Simulation summary

When bis(ethylcyclopentadienyl)ruthenium adsorbed on a full inhibitor layer of (dimethylamino)trimethylsilane (bound by SiMe3(NMe2) + H* → SiC3H9* + C2H7N; 2.8 per nm²) on amorphous SiO2 with 4.1 OH per nm² (1.45 nm² cell, gas at 10 Pa) is calculated with transition-state theory on r²SCAN+rVV10 (remark: not checked against measurements; one patch of a glass that a learned potential made; the slab has a lower form; with estimated vibrations), the common logarithm of the fraction of sites occupied by the intact molecule at equilibrium at 250 °C, disregarding reactions is -8.9.